amorphous ternary oxide containing gallium and zinc in a mole ratio of 1 to 5, Zn atom (bonded to 4 O; to 5 O without the defect; 2.29 Å from the defect) at an O vacancy holding one H (charge +1; as H on metal; the missing O was bonded to 5 Zn; nearest metals Zn at 1.9 Å, Zn at 2.3 Å, Zn at 2.3 Å, Zn at 2.4 Å and Zn at 2.7 Å) by HSE06 on r2SCAN geometries (remark: such values missed their lab check; a learned potential made the glass) → ⁶⁷Zn quadrupole coupling C_Q (eQV_zz/h) -22.5 MHz